{"compound": "C6H9NO4S", "space_group": "P21/c, No. 14", "method": "evGW0@r2SCAN", "calculated E_gap [eV]": 6.50}
{"compound": "KH2PO3Se", "space_group": "Cm", "method": "r2SCAN meta-GGA", "calculated E_gap [eV]": 4.57}
{"compound": "BrFRb", "space_group": "I4/mmm, No. 139", "method": "HSE06 hybrid DFT", "calculated E_gap [eV]": 3.66}
{"compound": "Hf4N2O5", "space_group": "I4cm", "method": "HISS", "calculated E_gap [eV]": 4.76}
{"compound": "Sr2HgGe", "space_group": "Pm-3m", "method": "revTPSS", "calculated E_gap [eV]": 0.00}
{"compound": "AgInSe4Zn2", "space_group": "Pm, No. 6", "method": "PBEsol+SOC", "calculated E_gap [eV]": 0.00}
{"compound": "BrClFGeH3", "space_group": "Pnma, No. 62", "method": "HSE06+D3(BJ)", "calculated E_gap [eV]": 3.94}
{"compound": "La4N4NiPd", "space_group": "Cmmm, No. 65", "method": "HSE06 hybrid DFT", "calculated E_gap [eV]": 0.00}
{"compound": "InAl3P3Sb", "space_group": "Pmm2", "system": "-1% uniaxial strain along [001]", "method": "GW (G0W0 from PBE)", "calculated E_gap [eV]": 1.55}
{"compound": "Ba6O8Sn", "space_group": "Fm-3m, No. 225", "system": "+1.5% biaxial strain in the (001) plane", "method": "DFT-LDA", "calculated E_gap [eV]": 1.64}
{"compound": "PdPt7", "space_group": "Fm-3m, No. 225", "system": "+0.75% biaxial strain in the (001) plane", "method": "DFT (PBEsol)", "calculated E_gap [eV]": 0.00}
{"compound": "MgCdHg2Se4", "space_group": "Amm2", "method": "TPSSh", "calculated E_gap [eV]": 0.91}